Computed values

compound  space group  functional  result  measured
I1 Po1 Y1  #59  r2SCAN+rVV10  Bader partial charge averaged over Y sites 1.86 e; Bader partial charge averaged over Po sites -1.18 e; Bader partial charge averaged over I sites -0.68 e  -
Be2 Cs1 F8 V1  #148  r2SCAN+U  V magnetic moment 1.55 μ_B  -
Mo2 O7 Rb2  #2  r2SCAN shifted to the HSE06 gap  energy at which direct absorption first reaches 1 per micrometre 4.94 eV; calculated optical absorption onset relative to E$_{g}$ 0.00 eV; energy at which direct absorption first reaches 10 per micrometre 5.19 eV; direct contribution to the absorption coefficient at 589 nm 0.00 per μm; ideal solar cell efficiency for a 0.5 μm thick absorber with direct absorption only 0.0 %  -
Fe1 Rh4 Si1 Zn2  #123  DFT (r2SCAN)  lightness (L*) 78; a* coordinate in CIELAB color space 1; yellowness (b*) -2; CIE 1976 a,b chroma 2  -
C5H6N3Br  P-1  r2SCAN+rVV10  m$_{e}$* (17° from [1$\bar{1}$1]) 2.3 m_e; m$_{e}$* (2° from [110]) 3.5 m_e; m$_{e}$* (28° from [10$\bar{1}$]) 9.2 m_e  -
Y13Al2  P-1  DFT (r2SCAN)  d$_{NN}$(Y–Al) 3.07 Å; NN Y–Y separation 3.33 Å  -
Lu4Ru7Ge6  Im-3m  DFT (r2SCAN)  incompressibility 165 GPa  -
In5 Ni3 Sc2  #36  DFT (r2SCAN)  average Bader volume of Sc 12.4 Å3; average Bader volume of Ni 17.4 Å3; average Bader volume of In 21.6 Å3  -
LaCu3O4  Pm-3n  r2SCAN+U  bare Drude plasma energy 1.98 eV; lowest plasmon energy 1.26 eV; optical transparency window width ΔE above the plasmon 1.16 eV; absorptance averaged over the solar spectrum in the opaque limit 75 %; visible light transmission (VLT) through a 10 nm film 87 %; average interband contribution to Im(ε) in the 800–2500 nm range 2.9  -
K1 Li2 Np3 S8  #160  r2SCAN+rVV10  conduction-band effective mass 3.40 m_e  -
NiCo2O6  Cmce  r2SCAN+U+rVV10  electron effective mass along a 1.4 m_e; effective mass of electrons along the crystallographic b axis 1.5 m_e; c-axis electron effective mass 12 m_e  -
CsK2CrO4  I-42m  r2SCAN+U  m$_{e}$* (DOS) 1.6 m_e; effective DOS N$_{c}$ (T = 300 K) 5e+19 per cm³; spacing of the two lowest conduction bands in the spin channel of the CBM 1.72 eV; energy distance to the bottom of the conduction band of opposite spin 0.86 eV; effective mass of holes 7.6 m_e; valence-band density-of-states effective mass 8.4 m_e  -
Au1 Ba2 Co1 N1  #123  DFT (r2SCAN)  average volume per atom 23.8 Å³ per atom  -
C$_{15}$H$_{16}$ClNO$_{2}$S  #2  r2SCAN+rVV10  average volume per atom 9.3 Å³ per atom  -
Au1 Ga12 Zn6  #148  DFT (r2SCAN)  resistivity–mean free path product along the worst axis 16.8 ×10⁻¹⁶ Ω m²  -
Ca2RhO3  Immm  DFT (r2SCAN)  real part of the dielectric function at 633 nm 2.8; imaginary part of the dielectric function at 633 nm 0.53  -
Co3 Ti2 Zn1  #123  DFT (r2SCAN)  average interband contribution to Im(ε) in the 800–2500 nm range 23  -
N8 Sc3 Ta3 Ti1  #166  DFT (r2SCAN)  formation enthalpy -1.73 eV per atom  -
La5Ga2Sn2  Cmce  DFT (r2SCAN)  resistivity–mean free path product along the worst axis 87.5 ×10⁻¹⁶ Ω m²  -
Ag1 N1 O3  #161  DFT (r2SCAN)  hydrostatic pressure coefficient of the energy gap -19.4 meV/GPa; calculated bandgap volume deformation potential α$_{V}$ 0.54 eV; calculated volume deformation potential of the minimum direct band gap -0.87 eV; inverse volume compressibility 28.1 GPa  Ag1 N1 O3 (Pbca): bulk modulus = 28.8 GPa
Mn2NiPd6  Fmmm  DFT (r2SCAN)  free-carrier plasma frequency 3.57 eV; Fermi-surface rms average of v$_{F}$ 3.13 ×10⁵ m/s; bulk resistivity × electron mean free path 14.6 ×10⁻¹⁶ Ω m²; lowest Drude plasma frequency 3.17 eV; maximum plasma energy ħω_p 3.89 eV; ρλ product along the best axis 12.2 ×10⁻¹⁶ Ω m²  -
Ir2 Pd1 V1  #40  DFT (r2SCAN)  average Bader volume of V 8.8 Å3; average Bader volume of Ir 16.3 Å3; average Bader volume of Pd 14.3 Å3  -
InAl4Sb5  Imm2  r2SCAN+rVV10  shear modulus of elasticity 30.0 GPa; Young's modulus E 76.1 GPa; Poisson's ratio 0.27; density 4.57 g cm⁻³; inverse volume compressibility 54.8 GPa; universal anisotropy index A^U 0.47  -
Ca2 Ni3 Si4 Zn1  #115  DFT (r2SCAN)  electronic density of states at the Fermi level N(E$_{F}$) 0.43 per eV per atom  -